Simulation summary

alpha-cristobalite SiO2 (101) surface, single silanol coverage 4.9 /nm², reaction O-MoCl4* + H2O2 → O-MoCl3(OOH)* + HCl (co-reactant's ligand exchange; following O-H* + MoCl5 → O-MoCl4* + HCl; the grafted Mo is bonded to one O of the surface), 1.63 nm² cell / RPBE//r2SCAN+rVV10 (remark: r2SCAN+rVV10 missed its lab check on barriers; a lower path may exist; the saddle may be that of another motion) / surface reaction barrier from the adsorbed reactant, E_act 0.72 eV / ETS relative to separated reactants 0.50 eV